DFT results

crystal  space group  case  functional  remark  result
underdense amorphous InGaZnO4 of density 5.53 g/cm³  -  O atom (bonded to 2 In and 1 Zn at 1.87 to 2.14 Å), defect-free, melt-quenched sample 5  r2SCAN with semicore states  such values missed their lab check; a learned potential made the glass  ¹⁷O quadrupole coupling C_Q (eQV_zz/h) 3.46 MHz
Al2 Cu1  No. 140  free-standing 1.41 nm thick (110) film, 13 atomic planes thick, aluminum outermost on each side, initially 1.35 Å from the aluminum plane beneath, conduction along [001] at 300 K  PBEsol on rescaled r2SCAN geometries  not checked against measurements  conductance per unit width in the ballistic limit (Fermi energy shifted by -0.2 eV) 13.9 G₀/nm; conductance per unit width in the ballistic limit (Fermi energy shifted by -0.1 eV) 13.3 G₀/nm; conductance per unit width in the ballistic limit (Fermi energy shifted by +0.1 eV) 14.9 G₀/nm; conductance per unit width in the ballistic limit (Fermi energy shifted by +0.2 eV) 14.5 G₀/nm
Si(100)-(2×1), with one H on each dimer atom  -  etch step (*Si)2(*SiH)SiH + HF(g) → (*Si)(*SiH)SiHF + *SiH (HF breaking the Si-Si back bond), 1.18 nm² cell  r2SCAN+rVV10  -  new Si–F bond length in the product 1.61 Å; new Si–H bond length in the product 1.48 Å
an isolated pair of neutral Cr and Au atoms  -  lowest electronic state found, spin-unrestricted  scalar-relativistic LDA  unlike r2SCAN's  N↑ − N↓ at 0.4 Å separation 1; N↑ − N↓ at 0.6 Å separation 1
clean m-HfO2(-111) surface with an adsorbed Pt_4 cluster  -  best structure from the search, no reaction with the substrate  rev-vdW-DF2  the same calculation in r2SCAN+rVV10 missed its lab check; rests on an intact structure that is metastable against reacting with the surface  −E_form per atom of the adsorbed cluster, relative to isolated adatoms (positive = stable) 1.24 eV; E_detach (one atom to an isolated adatom) 1.74 eV
alpha-quartz SiO2  P3221  Sb on Si's site, net spin 0 μB at charge +1 and 1 μB at charge 0  DD-r2SCAN  one vibration describes it poorly; such values missed their lab check  electron–phonon coupling strength (Huang–Rhys factor) in charge state +1, from the geometry of charge state 0 89; 1D effective phonon energy ħΩ, charge +1, +1/0 CCD 23 meV; electron–phonon coupling strength (Huang–Rhys factor) in charge state 0, from the geometry of charge state +1 61; 1D effective phonon energy ħΩ, charge 0, +1/0 CCD 29 meV; 0 K emission peak width (FWHM) for capture of a VBM hole by the 0 charge state 0.66 eV
the gas-phase reaction TaMeF4 → TaMeF3 + F  -  -  a collision-limit estimate on PBE0-D3(BJ)  not checked against measurements  log₁₀ of the upper-bound high-pressure-limit rate coefficient in s⁻¹ at 200 °C -45.8; log₁₀ of the upper-bound high-pressure-limit rate coefficient in s⁻¹ at 300 °C -34.7; log₁₀ of the upper-bound high-pressure-limit rate coefficient in s⁻¹ at 400 °C -26.9
elementary step CH3C* → CH3* + C* on the Ni termination of δ-Ni2Si(100) in the b < a < c cell setting  -  -  harmonic transition-state theory on r2SCAN+rVV10//rev-vdW-DF2  the same calculation in rev-vdW-DF2 missed its lab check on barriers  log₁₀ of the forward rate constant k_f (s⁻¹) at 200 °C -0.6; log₁₀ of the forward rate constant k_f (s⁻¹) at 300 °C 2.0; log₁₀ of the forward rate constant k_f (s⁻¹) at 400 °C 3.7; log₁₀(k_−1/s⁻¹), reverse step, per site with θ = 1 for each reacting adsorbate, T = 300 °C 7.5
gaseous Ti(NMe2)(OH)3  -  name: (dimethylamido)trihydroxotitanium  ωB97M-V without VV10//ωB97X-D3(BJ)  not checked against measurements  mean static electronic polarizability volume α′ 12.9 Å³
isolated slab of 8 cation layers cleaved from bulk α-Al2O3 (corundum, R-3c) along the (01-12) plane  -  1 adsorbed HF per face per 24 Å² surface unit cell, indices based on a 4.8 × 4.8 × 13.0 Å unit cell  r2SCAN+rVV10  not checked against measurements  layer-averaged cation Bader charge (cation layer 1 from the surface, mean of top and bottom) 2.52 e; layer-averaged cation Bader charge (cation layer 2 from the surface, mean of top and bottom) 2.52 e; layer-averaged cation Bader charge (cation layer 3 from the surface, mean of top and bottom) 2.52 e; layer-averaged cation Bader charge (cation layer 4 from the surface, mean of top and bottom) 2.52 e
Ti5 cluster on Ru(0001)  -  not reacted with the substrate  PBEsol  the same calculation in r2SCAN+rVV10 missed its lab check  energy of the heaped or upright form less the flat-lying form 3.69 eV
a-Ta2O5 slab with 4.7 surface OH per nm²  -  MoO2Cl2 adsorbed on a full inhibitor layer of bis(dimethylamino)dimethylsilane (bound by SiMe2(NMe2)2 + H* → SiC4H12N* + C2H7N; 3.1 per nm²), less one molecule per cell,, 1.27 nm² periodic slab model  transition-state theory on HSE06-D3(BJ)//r2SCAN+rVV10  not checked against measurements; a better pose may have been missed; one patch of a glass that a learned potential made; the slab has a lower form; with estimated vibrations  log10(k_des/s⁻¹) for molecular desorption at 250 °C 12.3
substitutional Pt on the N site (Pt_N) in freestanding monolayer h-BN  -  -  r2SCAN+rVV10+SOC  the conduction band edge is a weakly bound state; such values missed their lab check  (+1/0) thermodynamic transition level below the conduction band edge 3.81 eV; (0/-1) thermodynamic transition level below the conduction band edge 0.67 eV
aqueous cleavage of the Ge-O bond of Ge(GeH3)3-OGeH3 (a cluster model of germanium's native oxide) by OH⁻  -  3 additional explicit H₂O, etchant at 1 mol L⁻¹, associative reaction path  ωB97M-V/SMD//B3LYP-D4  this method missed its lab check; no saddle was found, so a constrained structure stands in for it  relative free energy of TS2 at 25 °C (Ge-O cleavage, separated reactants taken as zero) 34.8 kJ/mol
single layer of NbOI2-type NbOI2  -  at +2% strain along the metal-oxygen chain axis with the other axis held, in a form with the cell's two metals shifted opposite ways, on the polar form's lattice  r2SCAN+rVV10  not checked against measurements  E_rel (reference: polar structure) 10.46 meV per 8-atom cell
C1 Si1  No. 186  N on Si's site at the single Shockley stacking fault (3,1) on (0001), 4H polytype, Zhdanov notation read towards the Si face, charge state +1, referenced to its bulk cubic site on the lower-energy side of the polar fault  r2SCAN (VASP)  not checked against measurements; uncertain by about 0.005 eV from the potential step across the fault  site energy E_site in cubic (ABC) stacking at a distance of 0.9 Å from the central plane of the fault in the anion-face direction 0.065 eV; E_seg (hexagonal stacking, 1.6 Å from the fault midplane toward the cation face) 0.138 eV; site energy E_site in cubic (ABC) stacking at a distance of 3.5 Å from the central plane of the fault in the anion-face direction -0.012 eV; E_seg (hexagonal stacking, 4.1 Å from the fault midplane toward the cation face) 0.068 eV; E_seg (hexagonal stacking, 14.2 Å from the fault midplane toward the cation face) 0.072 eV
a 4-layer stack of WSi2N4 in AbBcBbA BcCaCcB AbBcBbA BcCaCcB stacking  -  sites lettered from the bottom, anions in capitals  LDA  not checked against measurements  computed band-gap energy 1.89 eV
ZB GaAs  -  arsenic–gallium divacancy (Vac_As–Vac_Ga), charge +1, spin 1/2, about Cs symmetry, nucleus: As with 3 Ga at 2.45 Å, with the most spin  HSE06  sensitive to the k-mesh; the isotropic part lacks core polarization; in a test radical the isotropic part was over 25% off the all-electron value  A_iso(⁷⁵As) 380 MHz; ⁷⁵As dipolar hyperfine coupling A_dip (A∥ = A_iso + 2A_dip) 157 MHz
amorphous In-Zn-O with In:Zn = 1:1  -  In atom (neighbours O at 2.08, 2.12, 2.19, 2.21, 2.37 and 2.61 Å; nearest metal Zn at 2.96 Å; 5.15 Å from the defect) at an O vacancy (charge +1; the missing O was bonded to 3 In and 1 Zn; nearest metals In at 2.1 Å, In at 2.5 Å, Zn at 2.6 Å, In at 2.9 Å and Zn at 3.4 Å)  LAK on r2SCAN geometries  a learned potential made the glass; it may ionize in a larger cell; this form is never the stable one in HSE06  s contribution to the local spin moment in the PAW sphere 0.006 electrons; α minus β p-electron population in the atom's PAW sphere 0.004 electrons; atomic d spin population ρ_d within the PAW radius 0.001 electrons
gas-phase dissociative ionization e⁻ + Al(iBu) → Al⁺ + iBu + 2 e⁻  -  -  r2SCAN-D4//ωB97X-D3(BJ)  not checked against measurements  thermochemical threshold E_th(0 K) 8.70 eV
amorphous Ga-Zn-O with Ga:Zn = 1:2  -  O atom (neighbours Ga at 1.87 Å (which has 4 O), Zn at 1.91 Å (3 O), Zn at 1.96 Å (4 O); 2.8 Å from the defect) at an O vacancy (charge +1; the missing O was bonded to 4 Zn; nearest metals Zn at 1.8 Å, Zn at 2.0 Å, Zn at 2.1 Å, Ga at 2.9 Å and Zn at 3.0 Å)  LAK on r2SCAN geometries  a learned potential made the glass; this form is never the stable one in HSE06  s contribution to the local spin moment in the PAW sphere 0.004 electrons; α minus β p-electron population in the atom's PAW sphere 0.044 electrons
dissociation of gaseous Pt(CO)2(PH3) into Pt(CO)2 and PH3  -  -  PBE0-D3(BJ)//ωB97X-D3(BJ)  not checked against measurements  dissociation energy at 0 K 1.00 eV
single Bi atom on free-standing monolayer 1H-MoSe2 with a V_MoSe3 vacancy complex (one Mo and three neighbouring Se, cut from the upper face)  -  -  r2SCAN+rVV10  this method missed its lab check  E_ads at the most favorable site, referenced to the isolated atom, positive for binding 2.54 eV; saddle-point energy for passing through, measured from the free-atom limit -1.19 eV; energy at the most stable site relative to bulk Bi 0.01 eV; energy of the penetration transition state referenced to bulk Bi 1.36 eV; energy relative to an adatom on the pristine sheet at its deepest site -2.21 eV; energy relative to an adatom on the pristine sheet at the transition state for passing through -0.86 eV
pair of neutral Zn and Hg atoms in vacuum  -  lowest state found, impact parameter b = 0, vs. E_cm  scalar-relativistic Hartree-Fock  not checked against measurements  minimum interatomic separation R_min in a collision at 1 eV 2.462 Å; minimum interatomic separation R_min in a collision at 3 eV 2.077 Å; minimum interatomic separation R_min in a collision at 10 eV 1.729 Å; minimum interatomic separation R_min in a collision at 30 eV 1.444 Å; minimum interatomic separation R_min in a collision at 100 eV 1.161 Å; minimum interatomic separation R_min in a collision at 300 eV 0.910 Å
bare Co(0001) surface  -  ordered monolayer of the phosphonic acid C8H19O3P (R-PO(OH)2 → RPO3* + H2, R = octyl), Γ = 3.81 molecules nm⁻², 1/cell  rev-vdW-DF2  this kind of calculation missed its lab check  height of the monolayer's topmost atom above that of the uncoated surface, excluding hydrogen atoms 10.0 Å
the reaction Mo(OH)Cl4* → MoCl4* + OH* on Mo/N-terminated β-Mo2N(001)  -  -  r2SCAN+rVV10//rev-vdW-DF2  this method puts whole depositions too far uphill; may include the slab's own magnetism  reaction energy E_rxn, non-interacting separate adsorbates -0.37 eV
7 at.% F-doped silica glass (SiOF) modeled as Si36F8O68  -  reaction Si-F + HF → Si-F + HF of one molecule with one Si-F bond, at one 1.59 Å bond picked as typical, with the attacked Si bonded to 1 F and 3 O, and the leaving F to 1 Si, at the transition state  r2SCAN+rVV10  the glass is a bond-switching model  attacked-Si Bader charge 3.26 e; Bader charge of the leaving fluorine -0.79 e; net Bader charge on the reacting molecule's F -0.80 e; Bader charge of the transferred hydrogen 0.73 e
gaseous GaCl(OMe)⁻  -  singlet, anion of: chloro(methoxo)gallium  ωB97X-D3(BJ)  -  Hirshfeld charge of the gallium atom -0.04 e; Hirshfeld charge of the chlorine atom -0.49 e; net Hirshfeld charge on the methoxide ligand -0.47 e
argutite (GeO2)  -  O-site S (S_O), chemical potentials referenced to the elemental phases  r2SCAN with HSE06 band edges  not checked against measurements  energy of defect formation with the Fermi level at the gap centre 5.74 eV; favored charge state for the Fermi level at the gap center 0.00 e
amorphous AlF3  -  top Al atom (originally bonded to 5 F) carrying 2 Cl (the surface has 2 F fewer), 1.39 nm² cell  r2SCAN+rVV10  one site of one small amorphous model  atomic charge of Al from Bader analysis 2.58 e; Q_Bader(ligands, total) -1.61 e; outward atomic displacement of Al 0.08 Å; smallest bond length linking the aluminum atom to the surface 1.81 Å; N_b(Al–surface), remaining 3
Al1 Pt1  No. 198  Al vacancy defect (Vac_Al)  LAK + defect scattering theory  not checked against measurements; only the initial slope, as a whole at.% may add far less; spin-orbit coupling would change it  residual resistivity per atomic percent in the dilute limit 212 μΩ cm per at.%
an O vacancy with 2 N in place of 2 O beside it near the interface of amorphous SiO2 on amorphous InGaZnO4  -  1.2 Å into the amorphous InGaZnO4 from interface 2  HSE06  one site in one model; the glass itself may hold the carrier; this method missed its lab check  thermodynamic transition level ε(+1/0) relative to the valence band maximum of amorphous InGaZnO4 0.92 eV